First-principles data

C$_{10}$H$_{24}$Cu$_2$N$_4$O$_8$ (space group P-1, no. 2) (under 0.5 GPa) was studied in r2SCAN+D3(BJ) (remark: not the ground state), where its lattice constant b equals 8.129 Å, its density equals 1.954 g/cm³, its mean distance to the nearest neighbour equals 1.181 Å, its shortest distance from H to its first shell of neighbours equals 1.085 Å, its longest distance from H to its first shell of neighbours equals 1.098 Å and its change in volume equals -2.830 %.
Within HSE06+D3(BJ), SbSe$_2$ (space group R-3m, no. 166) is found to have an energy of formation of -0.14 eV/atom.